DFT results

1. MoPtS3Se [#6], sheet, 1-layer slab: r²SCAN+rVV10 largest single-site spin moment (m_max) 0.000 μB
2. Fe [#225], (111)-oriented surface, film thickness 9.8 Å: MACE-MPA-0 (machine-learned potential) surface energy σ 2.39 J m⁻²; vs experiment: Fe (Im-3m): mean surface energy 2.1 J/m² (generally measured just below the melting point)
3. fcc Ni: DFT-PBE magnetic moment 0.61 Bohr magnetons per atom; vs experiment: saturation moment per atom 0.604 μB (fcc)
4. ScCu2N2I [P-6m2], neutral N vacancy, 24-atom cell: DFT (r2SCAN) mean radial shift ⟨Δr⟩ of the defect's first neighbours (negative if inward) 0.366 Å, maximum host-atom displacement 0.527 Å